Simulation summary

At the DFT-HSE06 level, a 2D sheet of PtSe2 (uniaxially strained in-plane by +2.4%, normal to a shortest lattice vector) shows an E_vac − E_VBM of 6.14 eV.
According to DFT (LDA), Ta3VO10 (Pm) (at 6 GPa) has a calculated electronic band gap of 1.26 eV.
At the DFT-PBEsol level, ZnSiN2 (P3m1, No. 156) (uniaxially strained by -1.6% along [1-100]) shows an elastic strain energy of 2.262 meV atom⁻¹ and an axial stress under uniaxial loading (tensile positive) of -4.207 GPa.
At the PET-MAD-S 1.6 (machine-learned potential) level, InP (P63/mmc, No. 194) shows an enthalpy of formation of -0.01 eV/atom. As measured, InP (F-43m) has a formation enthalpy of -88.7 kJ/mol (298 K).